Computed values

compound, system, functional, remark, result
gaseous W(NH3), name: amminetungsten, ωB97M-V//ωB97X-D3(BJ), not checked against measurements, vertical ionization energy 6.08 eV; adiabatic ionization energy 6.09 eV; adiabatic electron affinity (the anion is in loosely held pieces) 0.11 eV; anion vertical detachment energy (the anion is in loosely held pieces) 1.31 eV
gaseous ZnMe(OEt), name: ethoxo(methyl)zinc, B2GP-PLYP-D3(BJ)//ωB97X-D3(BJ), not checked against measurements, vertical ionization energy 9.39 eV; adiabatic ionization energy 9.00 eV
gaseous GeMeBr, name: bromo(methyl)germanium, CCSD(T)//ωB97X-D3(BJ), not checked against measurements, vertical ionization energy 9.07 eV; adiabatic ionization energy 8.72 eV; vertical electron affinity 0.96 eV; adiabatic electron affinity 1.14 eV; anion vertical detachment energy 1.28 eV
gaseous AlH(SH), name: hydrido(sulfanyl)aluminium, CCSD(T)//ωB97X-D3(BJ), not checked against measurements, vertical ionization energy 7.93 eV; adiabatic ionization energy 7.13 eV; vertical electron affinity 1.16 eV; adiabatic electron affinity 1.56 eV; anion vertical detachment energy 1.88 eV
gaseous AlCl3(PMe3), name: trichloro(trimethylphosphine)aluminium, PBE0-D3(BJ)//ωB97X-D3(BJ), not checked against measurements, vertical ionization energy 9.69 eV; adiabatic ionization energy 8.96 eV
gaseous Zr(OH)4, name: tetrahydroxozirconium, PBE0-D3(BJ)//ωB97X-D3(BJ), not checked against measurements, vertical ionization energy 10.51 eV; adiabatic ionization energy 10.09 eV
gaseous Nb(NMe2)4, name: tetrakis(dimethylamido)niobium, B2GP-PLYP-D3(BJ)//ωB97X-D3(BJ), not checked against measurements, vertical ionization energy 5.39 eV; adiabatic ionization energy 4.65 eV
gaseous Zn(OH)(Me-amd), "name: (N,N'-dimethylacetamidinato)(hydroxo)zinc", PBE0-D3(BJ)//ωB97X-D3(BJ), not checked against measurements, vertical ionization energy 7.71 eV; adiabatic ionization energy 7.50 eV
gaseous GaMe3(NMe3), name: trimethyl(trimethylamine)gallium, r2SCAN-D4//ωB97X-D3(BJ), not checked against measurements, vertical ionization energy 8.32 eV; adiabatic ionization energy 7.43 eV
gaseous BMe2(CH2tBu), name: dimethyl(neopentyl)borane, PBE0-D3(BJ)//ωB97X-D3(BJ), -, vertical ionization energy 9.68 eV; adiabatic ionization energy 8.86 eV
gaseous Pt(CO)3, name: tricarbonylplatinum, r2SCAN-D4//ωB97X-D3(BJ), not checked against measurements, vertical ionization energy 9.47 eV; vertical electron affinity 1.34 eV; adiabatic electron affinity 1.62 eV; anion vertical detachment energy 1.61 eV
gaseous Fe(CO)3(OH2), name: aquatricarbonyliron, PBE0-D3(BJ)//ωB97X-D3(BJ), not checked against measurements, vertical ionization energy 7.22 eV; vertical electron affinity 0.54 eV
gaseous Mo(PF3), name: (trifluorophosphine)molybdenum, r2SCAN-D4//ωB97X-D3(BJ), not checked against measurements; a ground state's spin is unsure, vertical ionization energy 6.88 eV; adiabatic ionization energy 6.33 eV; vertical electron affinity 0.78 eV; adiabatic electron affinity 0.87 eV; anion vertical detachment energy 0.94 eV
gaseous SnMe3(CH2tBu), name: trimethyl(neopentyl)tin, ωB97M-V//ωB97X-D3(BJ), not checked against measurements, vertical ionization energy 9.05 eV; adiabatic ionization energy 8.11 eV
gaseous BF2(NH3), name: amminedifluoroboron, r2SCAN-D4//ωB97X-D3(BJ), not checked against measurements, vertical ionization energy 7.19 eV; adiabatic electron affinity (the anion is in loosely held pieces) 0.36 eV; anion vertical detachment energy (the anion is in loosely held pieces) 1.63 eV
gaseous Fe(CO)(NO), name: carbonyl(nitrosyl)iron, PBE0-D3(BJ)//ωB97X-D3(BJ), not checked against measurements, vertical ionization energy 7.61 eV; vertical electron affinity 0.96 eV; adiabatic electron affinity 1.23 eV
gaseous ZrCl3(OSiH3), name: trichloro(siloxo)zirconium, PBE0-D3(BJ)//ωB97X-D3(BJ), not checked against measurements, vertical ionization energy 11.01 eV; adiabatic ionization energy 10.69 eV; vertical electron affinity 0.51 eV; adiabatic electron affinity 1.23 eV; anion vertical detachment energy 2.12 eV
gaseous NbMe, name: methylniobium, PBE0-D3(BJ)//ωB97X-D3(BJ), not checked against measurements, vertical ionization energy 6.86 eV; adiabatic ionization energy 6.76 eV; vertical electron affinity 0.47 eV
gaseous TeO2Br, name: bromodioxotellurium, ωB97M-V//ωB97X-D3(BJ), not checked against measurements; spin-contaminated, vertical ionization energy 10.60 eV
gaseous GaMe(SMe), name: (methanethiolato)(methyl)gallium, ωB97M-V//ωB97X-D3(BJ), not checked against measurements, vertical ionization energy 7.38 eV; adiabatic ionization energy 6.37 eV; vertical electron affinity 1.13 eV; adiabatic electron affinity 1.64 eV; anion vertical detachment energy 1.97 eV
gaseous AcOMe, name: methyl acetate, CCSD(T)//ωB97X-D3(BJ), -, vertical ionization energy 10.59 eV; adiabatic ionization energy 10.20 eV
gaseous SnCl4(py), name: tetrachloro(pyridine)tin, PBE0-D3(BJ)//ωB97X-D3(BJ), not checked against measurements, vertical ionization energy 9.93 eV; vertical electron affinity 0.97 eV; adiabatic electron affinity 2.09 eV; anion vertical detachment energy 3.16 eV
gaseous GaCl2(SMe), name: dichloro(methanethiolato)gallium, B2GP-PLYP-D3(BJ)//ωB97X-D3(BJ), not checked against measurements, vertical ionization energy 9.78 eV; adiabatic ionization energy 9.36 eV; vertical electron affinity 0.08 eV; adiabatic electron affinity 1.45 eV; anion vertical detachment energy 2.64 eV
gaseous SnF4(py), name: tetrafluoro(pyridine)tin, ωB97M-V//ωB97X-D3(BJ), not checked against measurements, vertical ionization energy 10.94 eV; adiabatic ionization energy (the cation is in loosely held pieces) 10.19 eV; vertical electron affinity 0.74 eV; adiabatic electron affinity 1.44 eV; anion vertical detachment energy 2.97 eV